Within r²SCAN, a (0001) slab of Zr3Al (t ≈ 10 Å, outermost Zr atoms replaced with Hf) is found to have a workfunction of 4.3 eV.
Within r²SCAN, PdAuSn8(010) surface in C222 (5.9 Å thick) is found to have a workfunction of 4.2 eV.
AlCu2InO4(11-20) surface in P-3m1 (7.8 Å thick) was studied in r²SCAN, where its surface energy per unit area equals 0.9 J/m2.
Experiment gives bulk AlN (zincblende, F-43m) a band gap of 5.34 eV. The (110) surface of AlN in F-43m (15.5 Å film) was studied in r²SCAN, where its theoretical VBM–CBM gap equals 3.3 eV.
Within mBJ, Na2TaNbO6 in R3 is found to have a theoretical VBM–CBM gap of 5.1 eV.
Within PBE, LiGaTe2(11-20) surface in R3m (6.6 Å thick) is found to have an ionisation energy of 5.4 eV.
The (010) surface of In3GaP2As2 in Cm (10.4 Å film) was studied in PBEsol, where its mean nearest-neighbour distance equals 2.467 Å, its separation of the film's two opposite outermost atomic planes equals 9.016 Å and its closest atom–atom distance equals 2.320 Å.
A neutral missing In atom (v_{In}) in CuPt-ordered In0.5Ga0.5Sb (periodic cell with 28 atoms) was studied in PBEsol, where its theoretical electronic gap between occupied and empty levels equals 0.000 eV.